{"formula": "5-atom zinc cluster on the (110) surface of tungsten", "case": "prior to any reaction with the substrate", "xc": "RPBE", "remark": "the same calculation in r2SCAN+rVV10 missed its lab check", "energy of the heaped or upright form less the flat-lying form [eV]": 0.83}